Simulation summary

[SnF(H2O)3]⁺ in aqueous solution, distorted seesaw, singlet / ωB97M-V/SMD//B3LYP-D4 with no outer waters / ε_HOMO -10.162 eV / LUMO level (possibly a diffuse orbital) 0.566 eV / implicit solvation energy -357.5 kJ/mol / dipole moment μ about the centre of mass 11.25 D
[Ta(C7H5O2)(OH)4(H2O)] in aqueous solution, distorted octahedral, singlet, ligand bound by 1 carboxyl O; ligand, in any protonation state: benzoate / ωB97M-V/SMD//B3LYP-D4 with no outer waters / ε_HOMO -9.563 eV / LUMO level (possibly a diffuse orbital) 0.423 eV / implicit solvation energy -102.3 kJ/mol / electric dipole moment 5.14 D
aqueous [CrF2(H2O)4]⁺, octahedral, quartet / ωB97M-V/SMD//B3LYP-D4 with no outer waters / ε_HOMO -10.930 eV / LUMO level (possibly a diffuse orbital) 0.231 eV / implicit solvation energy -341.8 kJ/mol / dipole moment μ about the centre of mass 0.11 D
dication [Cd(C2H7NO)(H2O)4]²⁺ in water, octahedral, singlet, ligand bound by 1 alcohol OH and 1 amine N, protonated at coordinated alcohol O; ligand, in any protonation state: ethanolamine / ωB97M-V/SMD//B3LYP-D4 with no outer waters / ε_HOMO -10.677 eV / LUMO level (possibly a diffuse orbital) 0.304 eV / implicit solvation energy -847.2 kJ/mol / dipole moment μ about the centre of mass 4.14 D
dication [Pb(C3H4N2)(H2O)4]²⁺ in water, roughly square pyramidal, singlet, ligand bound by 1 ring N, protonated at ring N; ligand, in any protonation state: pyrazole / ωB97M-V/SMD//B3LYP-D4 with no outer waters / ε_HOMO -9.868 eV / LUMO level (possibly a diffuse orbital) 0.399 eV / implicit solvation energy -882.8 kJ/mol / dipole moment μ about the centre of mass 10.93 D
[Cd(C2H6O7P2)(H2O)4] in aqueous solution, octahedral, singlet, ligand bound by 2 phosphoryl O, protonated at alcohol O and phosphoryl O ×2; ligand, in any protonation state: 1-hydroxyethane-1,1-diphosphonate / ωB97M-V/SMD//B3LYP-D4 with no outer waters / ε_HOMO -9.692 eV / LUMO level (possibly a diffuse orbital) 0.439 eV / implicit solvation energy -230.3 kJ/mol / electric dipole moment 15.86 D
[Ag(C2H3N3)(H2O)2]⁺ in aqueous solution, distorted T-shaped, singlet, ligand bound by 1 ring N, protonated at ring N; ligand, in any protonation state: 1,2,4-triazole / ωB97M-V/SMD//B3LYP-D4 with no outer waters / ε_HOMO -9.915 eV / LUMO level (possibly a diffuse orbital) 0.426 eV / implicit solvation energy -278.5 kJ/mol / dipole moment μ about the centre of mass 5.98 D
dication [Hf(C2O4)(H2O)6]²⁺ in water, square antiprismatic, singlet, ligand bound by 2 carboxyl O; ligand, in any protonation state: oxalate / ωB97M-V/SMD//B3LYP-D4 with no outer waters / ε_HOMO -10.344 eV / LUMO level (possibly a diffuse orbital) 0.325 eV / implicit solvation energy -1172.7 kJ/mol / dipole moment μ about the centre of mass 31.44 D